TiTaGaC (space group P-3m1) by LDA → volume 13 Å3/atom
Zn3InO4 (space group I-42m) by PBEsol → electrical resistivity at 300 K 34 μΩ-cm
KCd2InTe4 (space group I-42m) by HSE06 → formation energy per atom -0.6 eV/atom
Mg3HgO4 (space group P-6m2) by r2SCAN (remark: doubtful: the gap is so narrow that the bands may be inverted) → average electron effective mass 0.13 m_0
V2Ru3In (space group P4/mmm) by AM05 → volume 14 Å3/atom
Cd2ScPd2 (space group C2/m) by r2SCAN (remark: without LO-TO splitting) → top zone-centre optical mode 217 cm-1
Sc3SiC (space group Pm-3m) by PBEsol → volume 17 Å3/atom
Nb6CuAg3 (space group Amm2) by HSE06 → density of states within about 0.4 eV of the Fermi energy 0.484 states/eV per atom, mixing energy relative to Nb3Cu2 and Nb3Ag2 in the I4/mmm structure 12.71 meV per atom
Cs4BeSb2 (space group R-3m) by PET-OMat-S+D3(BJ) (machine-learned potential) → second-order elastic constant C44 3.89 GPa, Poisson's ratio (Hill) 0.303, speed of sound (longitudinal, polycrystalline) 2.195 km s⁻¹, vt (polycrystal) 1.167 km s⁻¹, Debye temperature derived from elastic moduli 106.0 K
thallium hexafluorophosphate (TlPF6) (space group R-3) by PET-MAD-S 1.6 (machine-learned potential) → formation energy per atom -2.7 eV/atom
YNiHgGe2 (space group I-4m2), +2.25% (001) biaxial strain by HISS → volume 19 Å3/atom
V5Ge (space group Cmmm) by PET-OMat-S (machine-learned potential) → B0 177 GPa
BaMgO2 (space group P4/mmm) by vdW-DF2 (remark: doubtful: the cell and its end members may not have kept one structure) → mixing energy relative to MgO and BaO in the Fm-3m structure 615.2 meV per atom
rhombohedral barium titanate, at a pressure of 15 GPa by AM05 → theoretical VBM–CBM gap 1.9 eV [experiment: BaTiO3 (P4mm): band gap = 3.2 eV (undoped)]
FeIr5 (space group Cmmm), under uniaxial strain of +1.2% in the [100] direction by v2-sregTM → theoretical VBM–CBM gap 0.0 eV
AlSnSe3 (space group P-31m) by rVV10 → volume 26 Å3/atom